Computed values

Within DFT-HSE06, CdGa2O4 (cadmium gallium oxide) (No. 111) is found to have a ΔE_f of -1.7 eV/atom. Experiment gives CdGa2O4 (Fd-3m) a formation enthalpy of -324.1 kcal/mol (298 K).
NiVBaP2 (No. 119) (+1% equibiaxial strain in (001)) was studied in DFT-PBEsol, where its volume per atom equals 19 Å³/atom.